According to HSE, Na4AgBr5 in Immm has a calculated VBM–CBM gap of 3.76 eV.

At the r²SCAN level, Ti8MoAl2 in C2/m shows a calculated VBM–CBM gap of 0.00 eV.

At the r2SCAN+rVV10 level, Na3LuCl6 in R-3 shows a calculated VBM–CBM gap of 6.20 eV.

According to HSE, K3Mn2SnBr9 in P-3m1 has a calculated VBM–CBM gap of 3.02 eV.

At the HSE level, K2Os(NO)(NO2)2Cl3 in P21/m shows a calculated VBM–CBM gap of 3.68 eV.

At the HSE level, TiAmSiO5 in Cc shows a calculated VBM–CBM gap of 1.07 eV.

At the HSE level, KRb3Br4 in Cmmm shows a calculated VBM–CBM gap of 5.55 eV.

According to HSE, ZnBaSi in C2/m has a calculated VBM–CBM gap of 0.00 eV.